DFT results

According to PBEsol, boron at the Σ5 (210)[001] symmetric tilt grain boundary in bcc molybdenum (solute concentration at the boundary of 1 atom/0.89 nm²) (remark: the same calculation in r2SCAN missed its lab check) has a segregation energy from an interstitial site in bulk Mo (negative if bound) (most stable site) of -3.24 eV.